First-principles data

antimony-doped cubic SrTiO₃ (space group Pm-3m), 6.25% Ti-site substitution, 1.0×10²¹ cm⁻³, without spin-orbit coupling, periodic arrangement of neutral dopant atoms, undoped bulk r2SCAN cell dimensions
functional: HSE06 on r2SCAN geometries
remark: not checked against measurements; forms that distort the whole host were lower
band velocity relative to the undoped band's (corrected for the array's band folding, at the Fermi surface): 0.98
spectral weight kept by the unfolded band (at the Fermi surface): 86 %
share of the band on Sb (at the Fermi surface): 0.2 %
share of the band on the replaced atom before doping (at the Fermi surface): 6.1 %

amorphous In-Ga-Zn oxide (In:Ga:Zn = 1:1:2), Ga atom (bonded to 4 O; 2.97 Å from the defect) at an O vacancy (charge +2; the missing O was bonded to 2 Ga and 1 Zn; nearest metals Zn at 2.6 Å, Ga at 2.9 Å, Ga at 3.0 Å, Zn at 3.1 Å and Zn at 3.2 Å)
functional: HSE06 on r2SCAN geometries
remark: such values missed their lab check; a learned potential made the glass; includes a lasting rearrangement of the glass
quadrupole coupling C_Q of ⁷¹Ga: 24.4 MHz

gas-phase oxidative addition CoCp(CO) + GeH4 → CoH(GeH3)Cp(CO)
functional: ωB97M-V//ωB97X-D3(BJ)
remark: this method missed its lab check on transition metals' reaction enthalpies
reaction enthalpy at 298 K: -62.6 kJ/mol
Gibbs energy of reaction at 100 °C and 1 bar: -2.1 kJ/mol
Gibbs energy of reaction at 200 °C and 1 bar: 14.1 kJ/mol
Gibbs energy of reaction at 300 °C and 1 bar: 30.3 kJ/mol
Gibbs energy of reaction at 400 °C and 1 bar: 46.2 kJ/mol

reaction AlCpI* → AlI* + (Cp)* on Al-terminated NiAl(100)
functional: RPBE//rev-vdW-DF2
remark: this method puts whole depositions too far uphill; an adsorbate's ring lies on the surface, and has nearly left its metal
reaction energy (each species adsorbed separately): -1.21 eV

bare W(110), Co atom (in C11H10Co2O5; bonded to 5 C and Co, and to W of the surface) of the adsorbed product of the step CCTBA → CO* + C11H10Co2O5* (CCTBA dissociates at its Co-C bond), coverage 0.88 per nm²
functional: r2SCAN ΔSCF on r2SCAN+rVV10 geometries
remark: its lab check passed, but had no case like this; its calibration, in a metal, may not carry over; the product may have lower forms; less sure for a transition metal in a compound
core-level Co 2p3/2 binding energy (from the Fermi level, calibrated to one measured line): 779.31 eV

Bi3SbTe6 (R-3m), interstitial Pt, an ordered alloy
functional: DD-RSH-CAM
remark: this charge state isn't settled
distance from the Pt atom to its nearest neighbour, Te (charge +1): 2.79 Å
distance from the Pt atom to its nearest neighbour, Sb (charge 0): 2.56 Å

β-Si3N4(0001) with 6.0 NH2 and 6.0 NH per nm², band of the Si-N stretch of NH2 bonded to Hf and Si (mixed with the motion of the slab's own bonds; 5 modes per cell) at the reacting site before the step N-HfCl3* + NH3 → N-HfCl2(NH2)* + HCl (earlier: HfCl4 binds at N-H and loses Cl as HCl), 1.5 nm² cell
functional: PBEsol
remark: such values missed their lab check in r2SCAN+rVV10
harmonic wavenumber (intensity-weighted mean): 784 cm-1

wurtzite gallium mononitride, substitutional Mn on the Ga site paired with substitutional Li on the Ga site (Mn_Ga–Li_Ga), lowest formation energy configuration for each q
functional: HSE06
remark: not checked against measurements
change in formation energy at a hydrostatic volume change of -1.5% (charge 0): -25 meV
change in formation energy at a hydrostatic volume change of +1.5% (charge 0): 14 meV
change in formation energy at -2% biaxial strain in the (001) plane (charge 0): -62 meV
change in formation energy at +2% biaxial strain in the (001) plane (charge 0): -43 meV
change in formation energy at -1% strain under uniaxial stress along [100] in the most favourable orientation (charge 0): -11 meV
change in formation energy at +1% strain under uniaxial stress along [100] in the most favourable orientation (charge 0): -6 meV

V_O defect in the vicinity of the interface between Al₂O₃ and the In-terminated (001) surface of InP, 4.6 Å into the amorphous Al2O3 from interface 1, the upper cation-terminated (001) face of InP against Al2O3, at a site bonded to 3 Al, Fermi level at the VBM of InP, against O2 molecules
functional: HSE06
remark: one site in one model; a charge may be bound only by the small cell; not checked against measurements
formation energy (charge +1): 3.71 eV

α-beryllium monoxide, substitutional B on the O site (B_O), N_defect = 1e20 cm^-3, charge state -3, free-carrier scattering omitted
functional: HSE06 (partly with r2SCAN force constants) + T-matrix and Boltzmann transport
remark: the same calculation in r2SCAN missed its lab check on dopants that give free carriers; the defect's scattering is probably a little low
mean phonon-defect scattering rate (3 THz): 1.6 ns⁻¹
mean phonon-defect scattering rate (4 THz): 5.4 ns⁻¹
mean phonon-defect scattering rate (6 THz): 46 ns⁻¹
mean phonon-defect scattering rate (8 THz): 140 ns⁻¹
mean phonon-defect scattering rate (12 THz): 210 ns⁻¹
mean phonon-defect scattering rate (16 THz): 260 ns⁻¹

fluorine incorporated in place of oxygen in an amorphous In-Zn-O network (In-to-Zn ratio of 1 to 1), on a fourfold-coordinated O site with Zn (1.97, 1.98, 2.02 Å) and In (2.21 Å) neighbors in the pristine host
functional: HSE06 (relaxed in HSE06)
remark: a learned potential made the glass; not checked against measurements; one site in one model
Fermi level, counted upwards from the conduction band minimum, at which the ion takes two electrons and parts into a neutral O vacancy and a distant ion (charge +1): 1.22 eV

4-layer stack of WSi2N4 in AbBcBbA BcCaCcB CaAbAaC BcCaCcB stacking, stacking written from the bottom layer up, anion sites capitalized
functional: LDA
remark: not checked against measurements
valence band maximum relative to the vacuum above: -5.192 eV
conduction band minimum relative to the vacuum above: -3.418 eV

trigonal Te (P3121), interstitial Al
functional: DD-RSH-CAM
remark: an unsure finite-size correction; a lower state may be missing; spin-orbit coupling matters here, and is left out; a charge may not be stable; this method missed its lab check
transition level above valence band (+1/-1): 0.34 eV
transition level below conduction band (+1/-1): 0.07 eV

the aqueous cleavage of the Ga-O bond of GaCl2(H2O)-OGa(OH)2(H2O) (a cluster model of Ga2O3) by H3PO4, 3 further explicit waters, etchant at 1 mol/L, a path on which the metal first binds the new group
functional: r2SCAN-D4/SMD//B3LYP-D4
remark: this method missed its lab check; a structure keeps a stray imaginary mode; the metal has fewer neighbors than in many solids, so may react far more easily than its film; the metal may hold too few waters; ωB97M-V's barriers on metals are below measured ones; forms with a further bridge, which can be much lower, were left out
Gibbs energy barrier at 25 °C (largest rise from the reactants or any minimum reached first): 34.2 kJ/mol
log10 of the Eyring rate per bond in s⁻¹ (25 °C, 1 mol/L of etchant): 6.8

boron monoarsenide (F4̄3m), N substituting for As at the B core of a 30° Shockley partial, Burgers vector 1/6⟨112⟩, line along ⟨110⟩, glide plane (111), core structure: glide set, with its core atoms paired along the line, one defect per 13.5 Å of line
functional: r2SCAN
remark: this method missed its lab check in Si; the clean dislocation would itself be charged
binding energy to the dislocation (positive if they attract, charge 0): 0.73 eV

bare Ta(110), surface Ta atom (bonded to 10 Ta, and to Ru of the adsorbate; 0.1 Å above the adsorbate-free surface's top heavy atom; one of 2 alike) beside the adsorbed product of the step RuCp2 → Ru(C5H5)* + C5H5*, coverage 0.81 per nm²
functional: RPBE ΔSCF on r2SCAN+rVV10 geometries
remark: its lab check passed, but had no case like this; the product may have lower forms
core-level Ta 4f7/2 binding energy (from the Fermi level, calibrated to one measured line): 22.14 eV
core-level Ta 4f7/2 binding-energy shift (relative to the substrate's own line): 0.57 eV

reaction CH₂CHCHCH* + O* → CH₂CHCCH* + OH* on the Ir(100) surface
functional: optB88-vdW//rev-vdW-DF2
remark: not checked against measurements
reaction energy (each species adsorbed separately): -0.29 eV

clean Ru(0001), O atom (bonded to C and Hf, and to Ru of the surface; one of 3 alike) of intact adsorbed Hf(OtBu)4, adsorption density 0.63 nm⁻²
functional: PBEsol ΔSCF on r2SCAN+rVV10 geometries
remark: its lab check passed, but had no case like this
core-level O 1s binding energy (from the Fermi level, calibrated to one measured line): 531.02 eV

non-polar orthorhombic (Pbcn) HfO2 with Y on 6.25% of the cation sites and compensating vacancies on 1.56% of the O sites, with the dopants filling adjacent cation planes in turn, normal to the polar phase's c axis, supercell of Hf₃₀Y₂O₆₃, σij = 0 for all components
functional: r2SCAN+rVV10
effective coordination number of Y: 5.0
mean bond length of Y: 2.208 Å
effective coordination number of Hf: 5.8
mean bond length of Hf: 2.081 Å
effective coordination number of O: 2.9
mean bond length of O: 2.086 Å

amorphous In-Ga-Zn oxide (In:Ga:Zn = 10:1:1), O atom (bonded to 3 In and 1 Zn; 3.36 Å from the defect) at an O vacancy holding one H (charge +1; as H on metal; the missing O was bonded to 4 In; nearest metals In at 2.0 Å, In at 2.5 Å, In at 2.6 Å, In at 3.4 Å and In at 4.2 Å)
functional: HSE06 on r2SCAN geometries
remark: such values missed their lab check; a learned potential made the glass
quadrupole coupling C_Q of ¹⁷O: 3.23 MHz

HfZrO4 (Pc), Al on Zr's site next to Y on Hf's site, an ordered alloy, in its lowest form at each charge
functional: DD-r2SCAN
remark: its two charges lie on unlike sites or axes; not checked against measurements
transition level above valence band (0/-2): 1.74 eV
pressure coefficient of the transition level's height above the valence band (0/-2): -6 meV/GPa
pressure coefficient of the transition level's depth below the conduction band (0/-2): 19 meV/GPa

amorphous 4:1:1 indium-gallium-zinc oxide, Zn atom (bonded to 5 O at 1.91 to 2.37 Å), defect-free, melt-quenched sample 5
functional: r2SCAN
remark: such values missed their lab check; a learned potential made the glass
quadrupole coupling C_Q of ⁶⁷Zn: -21.8 MHz
field-gradient asymmetry η: 0.51

C diffusion along the coincidence interface of Ru(0001) with two sheets of graphene, lattice-matched at 13:16 surface cells with a 13.9° twist, mismatch strain of -1% and -1% taken up by graphene
functional: rev-vdW-DF2
remark: the same calculation in r2SCAN missed its lab check; an idealized interface
energy of the substitutional C above the most stable state of C there: 0.34 eV
energy of the interstitial C above the most stable state of C there: 0.00 eV

t-phase ZrO₂ (P42/nmc) with 3.12% Zn (cation-site basis) and 1.56% compensating O vacancies (O-site basis), epitaxially strained to the (111) plane of the polar phase at +2% biaxial strain, in its own lowest-energy orientation, single Zr₃₁ZnO₆₃ SQS
functional: PBEsol
remark: the same calculation in r2SCAN+rVV10 missed its lab check; the tetragonal cell is distorted, and is tetragonal only on average
energy relative to the polar Pca21 film: -1.5 meV per formula unit

gas-phase conversion of Pt(CH₃O)F₅ to Pt(CH₃O)₂F₄ via protonolysis by CH₃OH with release of HF
functional: ωB97M-V//ωB97X-D3(BJ)
remark: this method missed its lab check on transition metals' reaction enthalpies; a species has a lower, rearranged form; strong spin-orbit coupling is left out
reaction enthalpy at 298 K: -117.8 kJ/mol
Gibbs energy of reaction at 100 °C and 1 bar: -105.3 kJ/mol
Gibbs energy of reaction at 200 °C and 1 bar: -102.3 kJ/mol
Gibbs energy of reaction at 300 °C and 1 bar: -99.6 kJ/mol
Gibbs energy of reaction at 400 °C and 1 bar: -97.0 kJ/mol

bare zinc-blende ZnS(110), C atom (bonded to 2 H, O and C) of intact adsorbed EtOH, adsorption density 0.82 nm⁻²
functional: r2SCAN ΔSCF on r2SCAN+rVV10 geometries
remark: its lab check passed, but had no case like this
core-level C 1s binding energy (from the vacuum level of the adsorbate-free surface, calibrated to one measured line): 292.03 eV

HCHO adsorbed on Mo(110) already carrying 10.7 F adatoms per square nanometre, 1.12 nm² surface supercell
functional: RPBE//rev-vdW-DF2
remark: the same calculation in rev-vdW-DF2 missed its lab check on clean surfaces; the layer rearranges into a higher form than its reference, and a lower one may exist; the layer has a lower arrangement that the search missed
adsorption energy (negative if bound): -1.27 eV
change in adsorption energy from the clean surface (positive if weaker): 0.30 eV

gaseous NbCl4(OiPr), name: tetrachloro(isopropoxo)niobium
functional: G0W0@ωB97X-D3(BJ)//ωB97X-D3(BJ)
remark: not checked against measurements
binding energy of occupied level 13 (counted from the highest, with levels of like energy grouped): 15.8 eV
binding energy of occupied level 14 (counted from the highest, with levels of like energy grouped): 16.4 eV
binding energy of occupied level 15 (counted from the highest, with levels of like energy grouped): 17.5 eV
binding energy of occupied level 16 (counted from the highest, with levels of like energy grouped): 20.2 eV
binding energy of occupied level 17 (counted from the highest, with levels of like energy grouped): 23.2 eV
binding energy of occupied level 18 (counted from the highest, with levels of like energy grouped): 24.3 eV

BPSG dielectric containing three boron and two phosphorus atoms per 14 silicon atoms (represented by Si₂₈B₆P₄O₇₅), reaction P=O + H2 → P(H)-OH of one molecule with one P=O bond, at one 1.46 Å bond picked for a low transition state, with the attacked P bonded to O at 1.46, O at 1.56, O at 1.57 and O at 1.58 Å, and the double bond's O to 1 P
functional: r2SCAN on r2SCAN+rVV10 geometries
remark: barely checked against measurements; the glass is a bond-switching model; other bonds change too; probably about 0.2 eV too low, to judge by coupled cluster on molecules; the highest of 2 saddles
transition-state energy (relative to the free gas and the empty glass): 1.54 eV
activation barrier (from the molecule's lowest state beside the bond): 1.24 eV

Al₇BN₈ (Cm), substitutional Sc on the Al site (Sc_Al), ordered alloy, Wyckoff position 4b, coordinated by 4 N at an average distance of 1.90 Å
functional: HSE06
remark: this charge state isn't settled
distance from the Sc atom to its nearest neighbour, N (charge +3): 1.98 Å
displacement of the Sc atom from the lattice site (charge +3): 0.95 Å

oxygen vacancy near the HfO₂/Si(001) interface, 1.0 Å into the amorphous HfO2 from interface 2, the lower (001) face of Si against HfO2, total charge 0, reaction: the O vacancy + H2 → 2 H on its cations
functional: r2SCAN+rVV10
remark: one path at one site in one model; the H2 is bound to the site; may include a change elsewhere in the stack; not checked against measurements
energy of the initial state relative to the neutral site alone and H2 in the gas: 0.51 eV
energy of the transition state relative to the neutral site alone and H2 in the gas: 0.57 eV
energy of the final state relative to the neutral site alone and H2 in the gas: -0.83 eV

the aqueous cleavage of the Al-O bond of Al(OH)F(H2O)-OAl(OH)2(H2O) (a cluster model of Al2O3) by H2O2 (keeping its O-O bond), 3 further explicit waters, etchant at 1 mol/L, a path on which the metal first binds the new group
functional: ωB97M-V/SMD//B3LYP-D4
remark: this method missed its lab check; includes the metal's uptake of water; the metal may hold too few waters; forms with a further bridge, which can be much lower, were left out
electronic energy of the reactant complex relative to the separated reactants: -108.5 kJ/mol